Computed values

At the DFT (PBEsol) level, the NbW3Mo2(110) surface in Imma (6.1 Å film) shows a N(E) within ~0.2 eV of EF of 1.089 states/eV per atom.

At the r2SCAN+SOC level, the ScNbN2(11-20) surface in P63/mmc (6.1 Å film) shows a work function of 3.2 eV.